Calculated properties

According to harmonic transition-state theory on r2SCAN+rVV10//rev-vdW-DF2, N₂H₄* → NH₂NH* + H* on Ru(0001) precovered with 2.9 tmm nm⁻² (1.02 nm² cell, tmm: trimethylenemethane) (remark: the same calculation in rev-vdW-DF2 missed its lab check on clean surfaces' barriers; any barrier to entering the layer is left out) has a log10 of the reactive sticking probability at 300 °C, assuming no blocking by the layer of -1.5.
At the harmonic transition-state theory on optB88-vdW//rev-vdW-DF2 level, the reaction (CH3)2NNH2* → CH3N(CH2)NH2* + H* on Mo(110) precovered with 10.7 F per nm² (1.12 nm² cell) (remark: the same calculation in rev-vdW-DF2 missed its lab check on clean surfaces' barriers; the layer has a lower arrangement that the search missed; the barrier may be too high, as the path starts above the reactants' lowest state; the layer rearranges into a higher form than its reference, and a lower one may exist; any barrier to entering the layer is left out; may be too fast, as any rise to the separated fragments isn't counted) shows a log10 of the reactive sticking probability at 300 °C, assuming no blocking by the layer of 0.0.
At the harmonic transition-state theory on rev-vdW-DF2 level, the Rh(acac)(CO)₂* → Rh(CO)₂* + acac* step on rhodium (111) precovered with 11.4 Al per nm² (1.57 nm² cell, acac: acetylacetonate) (remark: this method missed its lab check on clean surfaces' barriers; the layer has a lower arrangement that the search missed; the barrier may be far too high, as the path may not begin at the reactant's lowest pose; the surface itself rearranges; the layer rearranges into a higher form than its reference, and a lower one may exist; the search may have missed a lower arrangement of the layer; may be too fast, as any rise to the separated fragments isn't counted) shows a base-10 logarithm of the reactive sticking coefficient at 300 °C of 0.0.